Simulation summary

- BiTeSe (space group C2/m, No. 12): r2SCAN+rVV10 electron effective mass mn* (density of states) 1.2 m₀, effective density of states for electrons at T = 300 K 3.4e+19 cm⁻³, energy separation between the two lowest conduction bands 0.45 eV, hole eff. mass 0.18 m₀, mh* (DOS) 0.47 m₀, effective density of states for holes at T = 300 K 8e+18 cm⁻³
- Ba3MgSn2 (space group Ibam, No. 72): r²SCAN electron effective mass mn* (density of states) 0.42 m₀, effective density of states for electrons at T = 300 K 6.8e+18 cm⁻³, energy separation between the two lowest conduction bands 0.31 eV, hole eff. mass 0.82 m₀, mh* (DOS) 1.0 m₀, effective density of states for holes at T = 300 K 2.6e+19 cm⁻³
- C38H36 (space group P-1, No. 2): r2SCAN+rVV10 electron effective mass mn* (density of states) 6.0 m₀, effective density of states for electrons at T = 300 K 3.7e+20 cm⁻³, energy separation between the two lowest conduction bands 1.47 eV, hole eff. mass 4.5 m₀, mh* (DOS) 4.2 m₀, effective density of states for holes at T = 300 K 2.1e+20 cm⁻³
- Ba3SeS2 (space group P-3m1, No. 164): r2SCAN+rVV10 electron effective mass mn* (density of states) 1.1 m₀, effective density of states for electrons at T = 300 K 2.7e+19 cm⁻³, energy separation between the two lowest conduction bands 1.42 eV, hole eff. mass 1.1 m₀, mh* (DOS) 2.1 m₀, effective density of states for holes at T = 300 K 7.6e+19 cm⁻³
- C13H20Br2N4Ni (space group P-1, No. 2): r2SCAN+rVV10 electron effective mass mn* (density of states) 13 m₀, effective density of states for electrons at T = 300 K 1.1e+21 cm⁻³, CB1–CB2 separation within the CBM spin channel 0.00 eV, separation between the spin-up and spin-down conduction band minima 2.36 eV, hole eff. mass 14 m₀, mh* (DOS) 5.2 m₀
- CaLa2TiO6 (space group R-3, No. 148): r²SCAN electron effective mass mn* (density of states) 6.2 m₀, effective density of states for electrons at T = 300 K 3.9e+20 cm⁻³, energy separation between the two lowest conduction bands 0.18 eV, hole eff. mass 2.0 m₀, mh* (DOS) 4.9 m₀, effective density of states for holes at T = 300 K 2.7e+20 cm⁻³
- Sm3SbO7 (space group Cmcm): r²SCAN electron effective mass mn* (density of states) 0.56 m₀, effective density of states for electrons at T = 300 K 1.1e+19 cm⁻³, energy separation between the two lowest conduction bands 1.40 eV, hole eff. mass 1.6 m₀, mh* (DOS) 2.1 m₀, effective density of states for holes at T = 300 K 7.4e+19 cm⁻³
- ZrC5H5Br3 (space group P-1): r2SCAN+rVV10 electron effective mass mn* (density of states) 15 m₀, effective density of states for electrons at T = 300 K 1.5e+21 cm⁻³, energy separation between the two lowest conduction bands 0.00 eV, hole eff. mass 3.0 m₀, mh* (DOS) 2.7 m₀, effective density of states for holes at T = 300 K 1.1e+20 cm⁻³
- C7H8ClCuN3O2 (space group P-1, No. 2): r2SCAN+rVV10 electron effective mass mn* (density of states) 15 m₀, effective density of states for electrons at T = 300 K 1.5e+21 cm⁻³, CB1–CB2 separation within the CBM spin channel 0.00 eV, mh* (DOS) 19 m₀, effective density of states for holes at T = 300 K 2e+21 cm⁻³, E(VB) − E(VB−1) in the spin channel of the valence-band maximum 0.00 eV
- RbLuSiS4 (space group Pnma, No. 62): r2SCAN+rVV10 electron effective mass mn* (density of states) 2.1 m₀, effective density of states for electrons at T = 300 K 7.9e+19 cm⁻³, energy separation between the two lowest conduction bands 0.00 eV, hole eff. mass 1.3 m₀, mh* (DOS) 3.5 m₀, effective density of states for holes at T = 300 K 1.7e+20 cm⁻³
- MgVO3 (space group Cmcm, No. 63): r2SCAN+U electron effective mass mn* (density of states) 8.1 m₀, effective density of states for electrons at T = 300 K 5.8e+20 cm⁻³, CB1–CB2 separation within the CBM spin channel 0.10 eV, hole eff. mass 48 m₀, mh* (DOS) 36 m₀, effective density of states for holes at T = 300 K 5.4e+21 cm⁻³
- Mg3MnTe4 (space group Pmn21, No. 31): r2SCAN+rVV10 electron effective mass mn* (density of states) 5.3 m₀, effective density of states for electrons at T = 300 K 3.1e+20 cm⁻³, CB1–CB2 separation within the CBM spin channel 0.00 eV, hole eff. mass 1.8 m₀, mh* (DOS) 3.1 m₀, effective density of states for holes at T = 300 K 1.4e+20 cm⁻³
- GaAlSb2 (space group I-42d, No. 122): r2SCAN+rVV10 electron effective mass mn* (density of states) 0.67 m₀, effective density of states for electrons at T = 300 K 1.4e+19 cm⁻³, energy separation between the two lowest conduction bands 0.00 eV, hole eff. mass 0.32 m₀, mh* (DOS) 0.74 m₀, effective density of states for holes at T = 300 K 1.6e+19 cm⁻³
- KNaGe2Cl6 (space group C2/c, No. 15): r2SCAN+rVV10 electron effective mass mn* (density of states) 2.6 m₀, effective density of states for electrons at T = 300 K 1.1e+20 cm⁻³, energy separation between the two lowest conduction bands 0.00 eV, hole eff. mass 2.3 m₀, mh* (DOS) 4.8 m₀, effective density of states for holes at T = 300 K 2.7e+20 cm⁻³
- CuC6H8O4·2H2O (space group P-1, No. 2): r2SCAN+rVV10 electron effective mass mn* (density of states) 5.1 m₀, effective density of states for electrons at T = 300 K 2.9e+20 cm⁻³, CB1–CB2 separation within the CBM spin channel 3.04 eV, separation between the spin-up and spin-down conduction band minima 3.08 eV, hole eff. mass 2.4 m₀, mh* (DOS) 2.4 m₀
- Tl3BSe3 (space group P21/m): r2SCAN+rVV10 electron effective mass mn* (density of states) 0.58 m₀, effective density of states for electrons at T = 300 K 1.1e+19 cm⁻³, energy separation between the two lowest conduction bands 0.20 eV, hole eff. mass 0.52 m₀, mh* (DOS) 0.92 m₀, effective density of states for holes at T = 300 K 2.2e+19 cm⁻³